Computed values

When the band of the bend of CH bonded to two C and Hf (the 5th highest in wavenumber of 6 such; 4 modes per cell) at the reacting site before the step O-Hf(C5H5)2Cl* + H2O → O-Hf(C5H5)2(OH)* + HCl (earlier: HfCp2Cl2 binds at O-H and loses Cl as HCl) on α-cristobalite SiO2(101) with 4.9 single silanols per nm² (1.6 nm² cell) is calculated with rev-vdW-DF2 (remark: not checked against measurements), the out-of-plane IR intensity per cell is 44 km/mol. We ran rev-vdW-DF2 on the band of the C-H stretch of CH3 bonded to three Mo (one mode per cell) at the reacting site after the step AlMe2(OiPr) → AlMe(OiPr)* + Me* on clean Mo(110) (cell area 1.1 nm²) (remark: not checked against measurements; the product may have lower forms) and found that its out-of-plane IR intensity per cell is 0.3 km/mol. We ran rev-vdW-DF2 on the band of the skeletal bend at Si bonded to C, N and two O (mixed with the Si-C stretch of C bonded to two C and Si; the highest in wavenumber of 3 such; one mode per cell) at the reacting site after the step N-H* + SiPh(OMe)3 → N-SiPh(OMe)2* + MeOH on β-Si<sub>3</sub>N<sub>4</sub>(0001) (NH<sub>2</sub>: 6.0 nm⁻², NH: 6.0 nm⁻²) (cell area 1.5 nm²) (remark: not checked against measurements; the product may have lower forms) and found that its out-of-plane IR intensity per cell is 7.6 km/mol. When the band of the up-and-down vibration of H bonded to three Ru (mixed with the in-plane vibration of H bonded to three Ru; one mode per cell) at the reacting site before the step SiH3* → SiH2* + H* (earlier: SiH4 dissociates at its bond to H) on clean Ru(0001) (cell area 1.0 nm²) is calculated with PBEsol (remark: not checked against measurements; other bonds also changed, which the equation doesn't show), the out-of-plane IR intensity per cell is 0.0 km/mol. When the band of the antisymmetric Hf-O stretch of O bonded to four Hf (mixed with the Hf-O stretch of OH bonded to two Hf; one mode per cell) at the reacting site after the step O-HfCl3* + H2O → O-HfCl2(OH)* + HCl (earlier: HfCl4 binds at O-H and loses Cl as HCl) on hydroxylated (-111)-oriented monoclinic HfO<sub>2</sub> surface with 2.3 × 10¹⁴ terminal and 2.3 × 10¹⁴ bridging OH per cm² (cell area 1.3 nm²) is calculated with rev-vdW-DF2 (remark: not checked against measurements; the product may have lower forms; less sure, as it couples to atoms that were held), the out-of-plane IR intensity per cell is 0.1 km/mol. We ran PBEsol on the band of the O-H stretch of OH bonded to two Al (the lower in wavenumber of 2 such; one mode per cell) at the reacting site before the step O-H* + SiPh(OMe)3 → O-SiPh(OMe)2* + MeOH on hydroxylated α-Al<sub>2</sub>O<sub>3</sub>(0001) (15.3 bridging OH/nm²) (cell area 1.4 nm²) (remark: not checked against measurements) and found that its out-of-plane IR intensity per cell is 6.7 km/mol. We ran rev-vdW-DF2 on the band of the O-H stretch of OH bonded to three La (2 modes per cell) at the reacting site before the step O-H* + SiMe3(NMe2) → O-SiMe3* + HNMe2 on (0001)-oriented hexagonal La<sub>2</sub>O<sub>3</sub> with a hydroxylated surface (OH coverage: 10.0 nm⁻²) (cell area 1.2 nm²) (remark: not checked against measurements; one of several forms of this termination) and found that its out-of-plane IR intensity per cell is 11 km/mol. When the band of the bend of OH bonded to Si (one mode per cell) at the reacting site after the step O-SiH2(NEt2)* + H2O → O-SiH2(OH)* + HNEt2 (earlier: SiH2(NEt2)2 binds at O-H and loses NEt2 as HNEt2) on amorphous InGaZnO<sub>4</sub> slab bearing 6.9 OH per square nanometer of surface (cell area 1.2 nm²) is calculated with PBEsol (remark: not checked against measurements; one small patch, and a learned potential made the glass; the product may have lower forms; rough, from few k-points), the IR intensity per cell summed over both in-plane directions is 110 km/mol.